First-principles data

Task: estimate the rev-vdW-DF2 result for I* on Ru(0001) with 5.9 pre-adsorbed C2H5* per nm² (supercell area of 1.02 nm²).
Answer: shortest adsorbate-to-substrate I–Ru bond distance 2.72 Å